When gaseous WH2Cl (name: chlorodihydridotungsten) is calculated with ωB97X-D3(BJ), the Hirshfeld charge on the W atom is 0.39 e, the Hirshfeld charge on each H atom is -0.11 e, the Hirshfeld charge on the Cl atom is -0.16 e, the Hirshfeld spin population on the W atom is 2.83, the Hirshfeld spin population on each H atom is 0.03 and the Hirshfeld spin population on the Cl atom is 0.11. We ran ωB97X-D3(BJ) on gaseous W(OH)3 (name: trihydroxotungsten) (remark: a ground state's spin is unsure) and found that its Hirshfeld charge on the W atom is 0.56 e, its Hirshfeld charge on each hydroxo ligand is -0.18 e, its Hirshfeld spin population on the W atom is 2.69 and its Hirshfeld spin population on each hydroxo ligand is 0.10. We ran ωB97X-D3(BJ) on gaseous WH2F2 (name: difluorodihydridotungsten) (remark: a ground state's spin is unsure) and found that its Hirshfeld charge on the W atom is 0.62 e, its Hirshfeld charge on each H atom is -0.10 e, its Hirshfeld charge on each F atom is -0.21 e, its Hirshfeld spin population on the W atom is 1.77, its Hirshfeld spin population on each H atom is 0.03 and its Hirshfeld spin population on each F atom is 0.09. We ran ωB97X-D3(BJ) on gaseous WF5(NHMe)⁺ (doublet, cation of: pentafluoro(methylamido)tungsten) (remark: the ion is at best metastable) and found that its Hirshfeld charge on the W atom is 1.08 e, its least positive Hirshfeld charge on one F atom is -0.11 e, its most positive Hirshfeld charge on one F atom is -0.08 e, its Hirshfeld charge on the methylamido ligand is 0.44 e, its Hirshfeld spin population on the W atom is 0.02 and its lowest Hirshfeld spin population on one F atom is -0.01. When gaseous WF2Cl⁺ (triplet, cation of: chlorodifluorotungsten) is calculated with ωB97X-D3(BJ) (remark: a ground state's spin is unsure), the Hirshfeld charge on the W atom is 1.06 e, the Hirshfeld charge on each F atom is -0.07 e, the Hirshfeld charge on the Cl atom is 0.09 e, the Hirshfeld spin population on the W atom is 1.80, the Hirshfeld spin population on each F atom is 0.02 and the Hirshfeld spin population on the Cl atom is 0.17. We ran ωB97X-D3(BJ) on gaseous WO(NMe2)2⁻ (doublet, anion of: bis(dimethylamido)oxotungsten) and found that its Hirshfeld charge on the W atom is 0.18 e, its Hirshfeld charge on the O atom is -0.48 e, its least positive Hirshfeld charge on one dimethylamido ligand is -0.36 e, its most positive Hirshfeld charge on one dimethylamido ligand is -0.33 e, its Hirshfeld spin population on the W atom is 0.89 and its Hirshfeld spin population on the O atom is -0.01. When gaseous WCp2H2 (name: bis(cyclopentadienyl)dihydridotungsten) is calculated with ωB97X-D3(BJ), the Hirshfeld charge on the W atom is 0.17 e, the Hirshfeld charge on each cyclopentadienyl ligand is 0.01 e and the Hirshfeld charge on each lone H on the central W is -0.10 e. We ran ωB97X-D3(BJ) on gaseous WHF2⁺ (triplet, cation of: difluorohydridotungsten) and found that its Hirshfeld charge on the W atom is 1.13 e, its Hirshfeld charge on the H atom is 0.01 e, its Hirshfeld charge on each F atom is -0.07 e, its Hirshfeld spin population on the W atom is 1.97, its Hirshfeld spin population on the H atom is 0.01 and its Hirshfeld spin population on each F atom is 0.01.